| Crystal | Functional | Result |
|---|---|---|
| film of cubic V (110) on cubic GaN (110) | r2SCAN+rVV10 | shortest interfacial contact distance 1.88 Å; interfacial dipole 0.768 eV |
| film of cubic K₂PdCl₆ (111) on cubic Si (111) | r2SCAN+rVV10 | shortest interfacial contact distance 2.13 Å |